## Ru(0001) surface with a monolayer of hydrogen adsorbed at fcc hollow sites, C atom (in C12H31MoN4, which has no bond to the surface; bonded to N and 3 C; one of 2 alike) of reacted Mo(NtBu)2(NMe2)2 (turned into C12H31MoN4 (with H from the slab, with no bond to the surface)), coverage 0.63 per nm²
r2SCAN ΔSCF on r2SCAN+rVV10 geometries results
remark: its lab check passed, but had no case like this; other products may be lower; the hole is probably overscreened in this small cell; a charge-transfer final state, so the main line may lie higher
C 1s core-level binding energy relative to EF (calibrated against one experimental peak): 286.73 eV

## hydroxylated monoclinic ZrO2 (-111) facet with 4.5 μ-OH groups per nm², C atom (bonded to 2 H and 2 C; one of 2 alike) of intact adsorbed tricarbonyl(1,3-cyclohexadiene)ruthenium, coverage 0.75 per nm²
r2SCAN ΔSCF on r2SCAN+rVV10 geometries results
remark: its lab check passed, but had no case like this
C 1s binding energy (referenced to the vacuum level of the adsorbate-free surface, calibrated to one measured line): 290.19 eV

## pristine surface of amorphous Al2O3, C atom (in C2H3O2; bonded to 2 O and C) of reacted acetic acid (split into C2H3O2 (on Al) and H (on O)), coverage 0.90 per nm²
r2SCAN ΔSCF on r2SCAN+rVV10 geometries results
remark: one small patch, and a learned potential made the glass; other products may be lower; less sure, as electrons probably drifted into a level that the hole pulls down
C 1s binding energy (referenced to the vacuum level of the adsorbate-free surface, calibrated to one measured line): 294.57 eV

## bare, unpassivated (001) surface of the C54 polymorph of TiSi2, C atom (bonded to O and S, and to Si and Ti of the surface) of intact adsorbed COS, coverage 0.64 per nm²
RPBE ΔSCF on r2SCAN+rVV10 geometries results
remark: its lab check passed, but had no case like this; the thin slab distorts; the surface is metastable, as it has a lower form; partly dissociated, with a bond stretched by over 18%
C 1s core-level binding energy relative to EF (calibrated against one experimental peak): 285.03 eV

## a-Ta2O5 (4.7 OH/nm²), C atom (in C9H17N2Zr; bonded to 3 H and N; one of 4 alike) of the adsorbed product of the step O-H* + ZrCp(NMe2)3 → O-Zr(C5H5)(NMe2)2* + HNMe2, coverage 0.79 per nm²
PBEsol ΔSCF on r2SCAN+rVV10 geometries results
remark: its lab check passed, but had no case like this; one small patch, and a learned potential made the glass; the surface is metastable, as it has a lower form; the product may have lower forms
C 1s binding energy (referenced to the vacuum level of the adsorbate-free surface, calibrated to one measured line): 290.57 eV

## clean InP(110) slab, C atom (bonded to 3 H and C; one of 2 alike) of intact adsorbed iPrOH, coverage 0.68 per nm²
HSE06 ΔSCF on r2SCAN+rVV10 geometries results
remark: its lab check passed, but had no case like this
C 1s binding energy (referenced to the vacuum level of the adsorbate-free surface, calibrated to one measured line): 290.00 eV

## pristine (0001) facet of β-phase Si3N4, C atom (in C2H5Ga; bonded to 2 H, C and Ga) of reacted GaEt3 (split into C2H5Ga (on N) and 2 × C2H5 (on Si)), coverage 0.67 per nm²
r2SCAN ΔSCF on r2SCAN+rVV10 geometries results
remark: its lab check passed, but had no case like this; the surface is metastable, as it has a lower form; other products may be lower
C 1s binding energy (referenced to the vacuum level of the adsorbate-free surface, calibrated to one measured line): 289.54 eV

## hydroxylated (-111) face of monoclinic-phase HfO2 bearing 2.3 terminal and 2.3 bridging OH groups per square nanometer, C atom (bonded to 2 F, and to O and Hf of the surface) of intact adsorbed CF2, coverage 0.76 per nm²
r2SCAN ΔSCF on r2SCAN+rVV10 geometries results
remark: its lab check passed, but had no case like this; at best metastable, as a reacted form is lower; a bond of the surface opens
C 1s binding energy (referenced to the vacuum level of the adsorbate-free surface, calibrated to one measured line): 293.76 eV

## α-cristobalite SiO2(101) slab terminated by 2.4 Me3SiO and 2.4 OH groups per nm² of surface, surface C atom (bonded to 3 H, and to S of the adsorbate; 1.2 Å below the adsorbate-free surface's top heavy atom) beside reacted atomic S (turned into CH3S (with CH3 from the slab, on Si)), coverage 0.61 per nm²
r2SCAN ΔSCF on r2SCAN+rVV10 geometries results
remark: its lab check passed, but had no case like this; one of several forms of this termination; other products may be lower
C 1s binding energy (referenced to the vacuum level of the adsorbate-free surface, calibrated to one measured line): 289.93 eV

## bare Co(0001), C atom (bonded to 2 H, N and C; one of 3 alike) of intact adsorbed NEt3, coverage 1.19 per nm²
r2SCAN ΔSCF on r2SCAN+rVV10 geometries results
remark: its lab check passed, but had no case like this; the hole is probably overscreened in this small cell
C 1s core-level binding energy relative to EF (calibrated against one experimental peak): 285.89 eV

## clean, symmetrically dimerized (2×1) diamond(100) surface, C atom (in C2H5S; bonded to 3 H and C) of reacted EtSH (split into C2H5S (on C) and H (on C)), coverage 0.99 per nm²
r2SCAN ΔSCF on r2SCAN+rVV10 geometries results
remark: its lab check passed, but had no case like this; other products may be lower
C 1s binding energy (referenced to the vacuum level of the adsorbate-free surface, calibrated to one measured line): 290.34 eV
C 1s binding energy shift relative to the substrate peak: -0.61 eV
initial-state component of the C 1s binding energy shift with respect to the substrate line: -1.94 eV
final-state component of the C 1s CLS (referenced to the substrate line): 1.33 eV

## OH-terminated anatase TiO2(001) (4.7 terminal OH nm⁻²), C atom (bonded to H and 2 N) of intact adsorbed imidazole, coverage 0.78 per nm²
r2SCAN ΔSCF on r2SCAN+rVV10 geometries results
remark: the real surface's full reconstruction is left out
C 1s binding energy (referenced to the vacuum level of the adsorbate-free surface, calibrated to one measured line): 292.21 eV

## clean (111) surface of iridium, C atom (bonded to H, 2 C and Co; C-C 1.40 to 1.44 Å, C-Co 2.15 Å; one of 4 alike) of intact adsorbed CoCp2, coverage 0.98 per nm²
r2SCAN ΔSCF on r2SCAN+rVV10 geometries results
remark: its lab check passed, but had no case like this; partly dissociated, with a bond stretched by over 18%; may be in another magnetic state
C 1s core-level binding energy relative to EF (calibrated against one experimental peak): 284.16 eV

## dimerized Si(100) (2×1) with a monolayer of H, one on each dimer atom, C atom (in C4H12N2Sb; bonded to 3 H and N; one of 4 alike) of the adsorbed product of the step Si-H* + Sb(NMe2)3 → Si-Sb(NMe2)2* + HNMe2, coverage 0.85 per nm²
HSE06 ΔSCF on r2SCAN+rVV10 geometries results
remark: its lab check passed, but had no case like this; the product may have lower forms; less sure, as electrons probably drifted into a level that the hole pulls down
C 1s binding energy (referenced to the vacuum level of the adsorbate-free surface, calibrated to one measured line): 289.95 eV

## La2O3(0001) (hexagonal, hydroxylated, 10.0 OH/nm²), C atom (in C8H20N2OTa; bonded to N and 3 C) of the adsorbed product of the step O-Ta(NtBu)(NEt2)2* + H2O → O-Ta(NtBu)(NEt2)(OH)* + HNEt2 (earlier: Ta(NtBu)(NEt2)3 binds at O-H and loses NEt2 as HNEt2), coverage 0.83 per nm²
PBEsol ΔSCF on r2SCAN+rVV10 geometries results
remark: its lab check passed, but had no case like this; one of several forms of this termination; the surface is metastable, as it has a lower form; the product may have lower forms; a little less sure, as it converged slowly
C 1s binding energy (referenced to the vacuum level of the adsorbate-free surface, calibrated to one measured line): 289.57 eV

## clean (111) surface of aluminum, C atom (bonded to 2 H and C, and to Al of the surface; one of 2 alike) of intact adsorbed C2H4, coverage 0.91 per nm²
PBEsol ΔSCF on r2SCAN+rVV10 geometries results
remark: its lab check passed, but had no case like this
C 1s core-level binding energy relative to EF (calibrated against one experimental peak): 283.24 eV

## clean rutile-SnO2(110) slab, C atom (in C2H3O2; bonded to 3 H and C) of reacted acetic acid (split into C2H3O2 (on Sn) and H (on O)), coverage 0.78 per nm²
PBEsol ΔSCF on r2SCAN+rVV10 geometries results
remark: its lab check passed, but had no case like this; other products may be lower
C 1s binding energy (referenced to the vacuum level of the adsorbate-free surface, calibrated to one measured line): 291.32 eV

## Ge(100)-(2×1), with one H on each dimer atom, C atom (in C6H14N; bonded to H, N and 2 C; one of 2 alike) of the adsorbed product of the step Ge-H* + SiH3(NiPr2) → Ge-NiPr2* + SiH4, coverage 0.78 per nm²
r2SCAN ΔSCF on r2SCAN+rVV10 geometries results
remark: the product may have lower forms
C 1s binding energy (referenced to the vacuum level of the adsorbate-free surface, calibrated to one measured line): 290.16 eV

## clean (111) surface of palladium, C atom (bonded to H and 2 C, and to Pd of the surface) of intact adsorbed Ru(EtCp)2, coverage 0.95 per nm²
RPBE ΔSCF on r2SCAN+rVV10 geometries results
remark: its lab check passed, but had no case like this; partly dissociated, with a bond stretched by over 18%
C 1s core-level binding energy relative to EF (calibrated against one experimental peak): 283.88 eV